First-principles data

Q: What does DD-RSH-CAM give for substitutional antimony on the selenium site (Sb<sub>Se</sub>) in wurtzite CdSe?
A: The nearest-neighbor Sb-Se distance (charge state +3) is 2.62 Å, the Sb dopant offset from the lattice site at q = +3 is 2.34 Å, the nearest-neighbor Sb-Cd distance (charge state 0) is 2.75 Å, the Sb dopant offset from the lattice site at q = 0 is 0.07 Å, the nearest-neighbor Sb-Cd distance (charge state -1) is 2.70 Å and the Sb dopant offset from the lattice site at q = -1 is 0.02 Å.